DFT results

Formula; Symmetry; Method; Volume [Å³/atom]
Ba2FSb; P4/mmm; DFT-PBE; 35.6